DFT results

Calculations on VMgRbCl6 [#5] with DFT-HSE06 yield a size of the largest magnetic moment inside any vanadium atomic sphere of 1.75 μB.